formula & space group & method & remark & mixing energy relative to Sr$_{3}$PbO and Sr$_{3}$SnO in the Pm$\bar{3}$m structure [meV atom⁻¹] \\
\hline
Sr6SnPbO2 & Fm-3m & HSEsol & doubtful: it includes the strain energy of another functional's geometry & 0.097 \\